Simulation summary

* beta-gallium sesquioxide (space group C2/m), complex of substitutional Ca on the Ga site and substitutional Al on the Ga site (Ca(Ga)–Al(Ga)), charge 0, spin 1/2, on the Ga site with 6 O at a mean 2.00 Å and the Ga site with 6 O at a mean 2.00 Å, about C1 symmetry, nucleus: O with 1 Ga at 1.92 Å, 1 Al at 1.96 Å and 1 Ca at 2.32 Å, with the most spin: DFT-HSE06 local p-channel spin population (PAW-sphere projection) 0.667 electrons
* ordered Hf0.5Zr0.5O2 (space group Pc), complex of a native O interstitial and substitutional Si on the Hf site (O(i)–Si(Hf)), polar orthorhombic phase, Hf and Zr in alternate (001) planes, charge +1, spin 1/2, about C1 symmetry, nucleus: O with 2 Zr at 2.11 to 2.29 Å and 2 Hf at 2.16 to 2.27 Å, 3.51 Å from the atom with the most spin: DFT-HSE06 (remark: this charge is never the stable one) local p-channel spin population (PAW-sphere projection) 0.022 electrons
* h-boron nitride (space group P63/mmc), complex of substitutional C on the N site and substitutional C on the B site (C(N)–C(B)), at the measured lattice, charge +1, spin 1/2, about C2v symmetry, nucleus: N with 3 B at 1.43 to 1.46 Å, 4.28 Å from the atom with the most spin: DFT-HSE06 local p-channel spin population (PAW-sphere projection) 0.019 electrons
* ferroelectric orthorhombic hafnium(IV) oxide, complex of substitutional N on the O site and substitutional Mg on the Hf site (N(O)–Mg(Hf)), charge +2, spin 1/2, on the O site with 3 Hf at a mean 2.10 Å, about C1 symmetry, nucleus: O with 1 N at 1.36 Å, 2 Hf at 2.24 to 2.39 Å and 1 Mg at 2.36 Å, 1.36 Å from the atom with the most spin: DFT-HSE06 (remark: the electron may be partly the host's own) local p-channel spin population (PAW-sphere projection) 0.096 electrons
* 2H-aluminium nitride, complex of substitutional Zn on the Al site and substitutional Li on the Al site (Zn(Al)–Li(Al)), charge -1, spin 1, about Cs symmetry, nucleus: N with 2 Al at 1.86 Å, 1 Zn at 1.98 Å and 1 Li at 2.15 Å, 3.49 Å from the atom with the most spin: DFT-HSE06 local p-channel spin population (PAW-sphere projection) 0.490 electrons
* tetragonal strontium titanium trioxide, substitutional Pt on the Ti site (Pt(Ti)), charge +1, spin 1/2, about C1 symmetry, nucleus: O with 1 Pt at 1.93 Å, 1 Ti at 2.07 Å and 2 Sr at 2.65 to 2.68 Å, 1.93 Å from the atom with the most spin: DFT-HSE06 (remark: some of the distortion may be the host's own) local p-channel spin population (PAW-sphere projection) 0.119 electrons
* monoclinic zirconium(IV) oxide (space group P21/c), complex of substitutional Ti on the Zr site and substitutional Ga on the Zr site (Ti(Zr)–Ga(Zr)), charge 0, spin 1/2, about C1 symmetry, nucleus: O with 1 Ti at 1.96 Å and 1 Zr at 2.15 Å, with the most spin: DFT-HSE06 (remark: a lower, rearranged state exists) local p-channel spin population (PAW-sphere projection) 0.675 electrons
* sapphire (aluminum(III) oxide), complex of a Cu interstitial defect and substitutional Ga on the Al site (Cu(i)–Ga(Al)), charge +2, spin 1/2, about C1 symmetry, nucleus: O with 4 Al at 1.89 to 2.10 Å and 1 Cu at 2.00 Å, 2.0 Å from the atom with the most spin: DFT-HSE06 local p-channel spin population (PAW-sphere projection) 0.036 electrons